DFT results

At the PBEsol level, Nb4P2BN (P-6m2) (2 + 2 superlattice) shows a density of 7.070 g/cm³, a mean distance to the nearest neighbour of 2.306 Å, a lattice constant a of 3.288 Å, a lattice constant c of 23.00 Å, a mean distance from N to its 6 nearest neighbours of 2.190 Å and a mean distance from B to its 6 nearest neighbours of 2.264 Å.
At the r2SCAN level, Sc4Hf2TlIn intermetallic (P4/mmm) (2 + 2 superlattice) shows a density of states within about 0.4 eV of the Fermi level of 0.947 states/eV per atom.
At the PBEsol level, VCuAl (P4/nmm) shows a formation energy of -0.20 eV/atom.
According to MACE-MPA-0 (machine-learned potential), Pd4Au intermetallic (Immm) has a shear modulus (Hill average) of 44.31 GPa, a Young's modulus (Hill average) of 120.5 GPa, a highest zone-centre vibration of the computed cell of 175.2 cm⁻¹, a Poisson's ratio (Hill average) of 0.359, a longitudinal speed of sound in a polycrystal of 3.957 km/s and a transverse speed of sound in a polycrystal of 1.854 km/s.
According to PBEsol, CaMgLa2Ga8 intermetallic (P-4m2) (1 + 1 superlattice) has a volume of 20.3 Å³/atom.
At the PET-MAD-S 1.6 (machine-learned potential) level, CdAlPd2 intermetallic (Fm-3m) shows a shear modulus (Hill average) of 24.54 GPa, a Young's modulus (Hill average) of 69.53 GPa, an elastic constant C11 of 152.0 GPa, an elastic constant C12 of 132.0 GPa, an elastic constant C44 of 44.12 GPa and a highest zone-centre vibration of the computed cell of 225.8 cm⁻¹.
At the MGGAC level, BaEuZn4Si3Ge (Amm2) (1 + 1 superlattice) (remark: doubtful) shows a density of states within about 0.4 eV of the Fermi level of 0.429 states/eV per atom.
At the MACE-MPA-0 (machine-learned potential) level, Ti2SiGe (P21/c) (2 + 2 superlattice) shows a shear modulus (Hill average) of 75.92 GPa, a Young's modulus (Hill average) of 193.9 GPa, a Poisson's ratio (Hill average) of 0.277, a longitudinal speed of sound in a polycrystal of 6.813 km/s, a transverse speed of sound in a polycrystal of 3.783 km/s and an elastic Debye temperature of 504.5 K.
According to PBEsol, Ti6ZnSn (P4/mmm) (2 + 2 superlattice) has a formation energy of -0.22 eV/atom.
According to PET-MAD-S 1.6 (machine-learned potential), Ba2PtCuBiSb (P-6m2) (1 + 1 superlattice) has a bulk modulus of 53 GPa.
At the MACE-MPA-0 (machine-learned potential) level, MAX-phase V2GaC shows a formation energy of -0.54 eV/atom.
At the HSE06 level, Pt2Ni intermetallic (I4/mmm) (remark: doubtful: it includes the strain energy of another functional's geometry) shows a formation energy of -0.29 eV/atom.